Computed values

Crystal & Space group & Method & Energy separation to the next valence band of the same spin [eV] \\
\hline
LaEu2TaO6 & C2/m & DFT (r2SCAN) & 0.00 \\